DFT results

1. RuZrI6 [P31m, no. 157]: r2SCAN+rVV10 unit cell dimension a 7.157 Å, lattice parameter c 6.490 Å
2. PbCoO6At(11-20) slab [P312, no. 149], 5.2 Å thick: DFT (PBEsol) (remark: doubtful: the gap is so narrow that the bands may be crossed or inverted) computed smallest direct gap 0.216 eV
3. MoW4C5 [P-6m2, no. 187], Nb_W defect (site 1 of 2), sublattice concentration 1/16: HSE06 hybrid DFT density of states N(E) averaged over approximately E_F ± 0.4 eV 0.144 states/eV per atom
4. chalcopyrite AlGaAs2(110) slab, 6.0 Å thick: HSE06 hybrid DFT computed energy gap 0.90 eV
5. ScMg4Se5(001) slab [I4/mmm, no. 139], 13.7 Å thick: r2SCAN meta-GGA computed energy gap 0.00 eV
6. Pb4AgLi3Te4F4 [I-42m, no. 121]: PET-MAD-S 1.6 (machine-learned potential) isotropic shear modulus μ (Hill approximation) 15.34 GPa, VRH-averaged elastic modulus E 41.32 GPa, Γ-point frequency of the computational cell's topmost phonon branch 348.5 cm^-1, enthalpy of mixing ΔH_mix from the P4/nmm end members AgPbTeF and LiPbTeF 0.534 meV atom⁻¹, Poisson's ratio (Voigt–Reuss–Hill average) 0.347, longitudinal sound speed in the polycrystalline material 3.014 km/s
7. AlSc3N4(001) slab [Pmmn, no. 59], 12.3 Å thick: HSE03 ionization potential (IP) 3.64 eV
8. Sc3S4 [P-1, no. 2], Te_S defect (5-fold site), sublattice concentration 1/16: DFT (PBEsol) substitutional energy 1.92 eV
9. chalcopyrite copper gallium selenide [I-42d, no. 122], Si_Ga defect, sublattice concentration 1/8: r2SCAN meta-GGA unit cell dimension a 5.619 Å, lattice parameter c 11.12 Å, mean distance between the dopant and its 4 nearest neighbours 2.452 Å, volumetric strain based on volume per atom 0.500 %
10. W2Nb2Ge3Si5 [Pmm2, no. 25], V_Ge× defect (site 3 of 3), vs. pure elements, 24 atoms/cell: DFT (PBEsol) formation energy 2.98 eV
11. ZnLiNaO2(100) slab [C2/m, no. 12], 5.3 Å thick: SCAN+rVV10 (remark: doubtful: it includes the strain energy of another functional's geometry) surface formation energy 0.64 J/m^2
12. strontium tellurate, (100) surface slab, thickness of about 8 Å, with substitution of the outermost O by S: HISS electron affinity 5.66 eV